Calculated properties

formula	space group	theory	net magnetic moment μ [μB/atom]
Cs2Hg3Se4	Ibam	r2SCAN+rVV10	0.0